Calculated properties

[DFT-PBEsol] Al5CuAg4 [P-6m2]: N(E) within ~0.4 eV of EF = 0.266 states/eV per atom
[DFT-PBEsol] ZrHfAl4C5 [R3m], neutral Hf(Al) (site 1 of 4), supercell size: 33 atoms: N(E) within ~0.4 eV of EF = 0.139 states/eV per atom
[DFT-PBE] Al3As3N8 [Pm], neutral As(i), supercell size: 28 atoms: N(E) within ~0.4 eV of EF = 0.076 states/eV per atom
[revTPSS] zirconium carbosulfide MAX phase, Cl(S), on 1 of 8 sublattice sites: N(E) within ~0.4 eV of EF = 0.268 states/eV per atom
[DFT-PBEsol] Ni4CoFe3 [Pm]: N(E) within ~0.4 eV of EF = 1.057 states/eV per atom, spin polarization near the Fermi level = -42.19 %, largest on-site spin moment = 2.495 μ_B, mixing energy relative to Fe3Co5 and Fe3Ni5 in the Amm2 structure = -7.973 meV/atom
[DFT-PBE] TaTi3Si8 [Amm2]: N(E) within ~0.4 eV of EF = 0.353 states/eV per atom
[DFT-PBE] fct iron platinum, Au(Pt), +1.6% equibiaxial strain parallel to (001), Au doping level 25%: N(E) within ~0.4 eV of EF = 0.804 states/eV per atom, spin polarization near the Fermi level = -58.58 %, net spin magnetic moment per cell = 13.23 μ_B, largest on-site spin moment = 2.987 μ_B
[DFT-PBEsol] Sn2Ge3Si7 [P3m1]: N(E) within ~0.4 eV of EF = 0.129 states/eV per atom
[DFT-r2SCAN] CGe4Si7 [Cm], Ga(Ge) (next to 2 Ge and 2 Si), x_Ga = 25%: N(E) within ~0.4 eV of EF = 0.133 states/eV per atom
[DFT (LDA)] Sn2Ti2S5Te3 [Pm], Cl(S) (site 4 of 5), x_Cl = 10%: N(E) within ~0.4 eV of EF = 0.369 states/eV per atom
[DFT-PBEsol] ZnHgMg2O4 [P4/mmm], neutral Zn(Mg), supercell size: 32 atoms: N(E) within ~0.4 eV of EF = 0.086 states/eV per atom
[DFT-r2SCAN] Ru2LaAs2 [I4/mmm], neutral V(La), supercell size: 25 atoms: N(E) within ~0.4 eV of EF = 0.445 states/eV per atom